Y2Sc2InN5 (I4/mmm, tetragonal) (+1% biaxial strain in the (001) plane, other dimensions held) was studied in DFT-PBE, where its energy difference ΔE with respect to the unstrained lattice equals 3.046 meV per atom and its mean in-plane stress σ∥ (positive = tensile) equals 3.801 GPa.
Within PET-OMAD-S (machine-learned potential), YGa2AlN4 (Pm, monoclinic) (+0.8% biaxial strain in the (001) plane) is found to have an energy difference ΔE with respect to the unstrained lattice of 1.321 meV per atom and a mean in-plane stress σ∥ (positive = tensile) of 1.953 GPa.
Within PET-OMAD-S (machine-learned potential), MoPAs (Cmc21) (+3.6% uniaxial strain along [100], other dimensions held) is found to have an energy difference ΔE with respect to the unstrained lattice of 14.15 meV per atom and a uniaxial normal stress (compression negative) of 7.998 GPa.
Within DFT-r2SCAN, Ag2TaNbO6 (R3, rhombohedral) (+0.8% biaxial strain in the (11-20) plane) is found to have an energy difference ΔE with respect to the unstrained lattice of 1.123 meV per atom and a mean in-plane stress σ∥ (positive = tensile) of 1.819 GPa.
Zn2Al5 (C2/m, monoclinic) (+3% biaxial strain in the (001) plane) was studied in DFT-r2SCAN (remark: doubtful), where its energy difference ΔE with respect to the unstrained lattice equals 13.47 meV per atom.
Within DFT-PBEsol, ordered Mg0.5Zn0.5Te (P3m1, trigonal) (+0.8% biaxial strain in the (0001) plane) is found to have an energy difference ΔE with respect to the unstrained lattice of 0.879 meV per atom and a mean in-plane stress σ∥ (positive = tensile) of 0.600 GPa.
Within MACE-MPA-0 (machine-learned potential), AgCd2AlS4 (Pmn2_1, orthorhombic) (+1% biaxial strain in the (001) plane) is found to have an energy difference ΔE with respect to the unstrained lattice of 1.337 meV per atom and a mean in-plane stress σ∥ (positive = tensile) of 0.881 GPa.
Within DFT-PBE, YInGa4N6 (Cm) (+2.4% biaxial strain in the (010) plane) is found to have an energy difference ΔE with respect to the unstrained lattice of 11.76 meV per atom and a mean in-plane stress σ∥ (positive = tensile) of 5.949 GPa.